{"compound": "HCHO* dissociation to CH₂* + O* on Si-terminated RhSi(011), a MnP-type structure indexed with b < a < c", "method": "optB88-vdW//rev-vdW-DF2", "remark": "the same calculation in rev-vdW-DF2 missed its lab check", "energy barrier for the surface reaction from the adsorbed initial state [eV]": 1.15, "ETS − E(gas-phase reactant) [eV]": -0.47}